With transition-state theory on r²SCAN+rVV10, we obtain for the reaction Ga(CH3)3(g) → Ga(CH3)2* + CH3* (dissociative adsorption; Ga(CH3)2 goes to the Si rest atom and CH3 to the Si adatom) at an adatom and the nearest rest atom (bare Si and bare Si) on clean Si(111)-2×2 with adatoms (simulation cell of area 1.54 nm²) (remark: this method missed its lab check on barriers) a log10 of the first-order rate constant in s⁻¹ for barrier crossing from the adsorbed state at 400 °C of 11.5, a log10 of the first-order rate constant in s⁻¹ for barrier crossing from the adsorbed state at 600 °C of 11.8, a log10 of the first-order rate constant in s⁻¹ for barrier crossing from the adsorbed state at 800 °C of 12.0 and a log10 of the first-order rate constant in s⁻¹ for barrier crossing from the adsorbed state at 1000 °C of 12.1.

Calculations on the reaction Al-O-H* + Hf(NMe2)4 → Al-O-Hf(NMe2)3* + HNMe2 (next cycle's ligand exchange; following O-H* + AlMe3 → O-AlMe2* + CH4 and then O-AlMe2* + H2O → O-AlMe(OH)* + CH4 and then O-AlMe(OH)* + H2O → O-Al(OH)2* + CH4; the grafted Al is bonded to one O and one OH of the surface) on SiO2(101) surface (α-cristobalite) bearing 4.9 OH/nm² as single silanols (surface supercell of 1.63 nm²) with transition-state theory on RPBE//r²SCAN+rVV10 (remark: r2SCAN+rVV10 missed its lab check on barriers; a barrierless path may exist; a higher saddle may lie on the way; a lower path may exist; other bonds change too; the products lie above the transition state) yield a log₁₀ of the first-order rate constant for reaction from the adsorbed state, in s⁻¹, at 100 °C of 7.4, a log₁₀ of the first-order rate constant for reaction from the adsorbed state, in s⁻¹, at 200 °C of 8.6, a log₁₀ of the first-order rate constant for reaction from the adsorbed state, in s⁻¹, at 300 °C of 9.4 and a log₁₀ of the first-order rate constant for reaction from the adsorbed state, in s⁻¹, at 400 °C of 9.9.

Calculations on the reaction Si-H* + MoO2Cl2 → Si-MoO2Cl* + HCl (ligand exchange on a hydrogen-ended surface) on (2×1)-reconstructed Si0.5Ge0.5(100) surface with each dimer atom capped by a single hydrogen atom (surface supercell of 1.22 nm²) with transition-state theory on HSE06-D3(BJ)//r²SCAN+rVV10 (remark: not checked against measurements; one random arrangement of the alloy) yield a log₁₀ of the first-order rate constant for reaction from the adsorbed state, in s⁻¹, at 300 °C of 2.9 and a log₁₀ of the first-order rate constant for reaction from the adsorbed state, in s⁻¹, at 400 °C of 4.4.

With transition-state theory on rev-vdW-DF2//r²SCAN+rVV10, we obtain for the reaction N-H* + Hf(NMe2)4 → N-Hf(NMe2)3* + HNMe2 (first ligand exchange) on β-Si3N4(0001) with 6.0 NH2 and 6.0 NH per nm² (1.50 nm² cell) (remark: r2SCAN+rVV10 missed its lab check on barriers) a log₁₀ of the first-order rate constant for reaction from the adsorbed state, in s⁻¹, at 100 °C of 3.3, a log₁₀ of the first-order rate constant for reaction from the adsorbed state, in s⁻¹, at 200 °C of 5.3, a log₁₀ of the first-order rate constant for reaction from the adsorbed state, in s⁻¹, at 300 °C of 6.6 and a log₁₀ of the first-order rate constant for reaction from the adsorbed state, in s⁻¹, at 400 °C of 7.5.

Calculations on the reaction Hf(NMe2)3* → Hf(NMe2)2* + NMe2* (further dissociation; following Hf(NMe2)4 → Hf(NMe2)3* + NMe2*; the grafted Hf is bonded to three Ge of the surface) on bare Ge(100), with buckled dimers (p(2×2)) (1.28 nm² cell) with transition-state theory on rev-vdW-DF2//r²SCAN+rVV10 (remark: not checked against measurements) yield a decadic logarithm of the kinetic constant in 1/s for an intermediate crossing the barrier at 100 °C of -17.5, a decadic logarithm of the kinetic constant in 1/s for an intermediate crossing the barrier at 200 °C of -11.3, a decadic logarithm of the kinetic constant in 1/s for an intermediate crossing the barrier at 300 °C of -7.3 and a decadic logarithm of the kinetic constant in 1/s for an intermediate crossing the barrier at 400 °C of -4.5.